{"formula": "Ba2AlO3Br", "sg": "P4/nmm", "xc": "r²SCAN+D3(BJ)", "hole mass (harmonic mean over directions) [m_e]": 1.564}
{"formula": "AlZn3", "sg": "Cmmm, No. 65", "xc": "PET-MAD-S 1.6 (machine-learned potential)", "bulk modulus [GPa]": 73}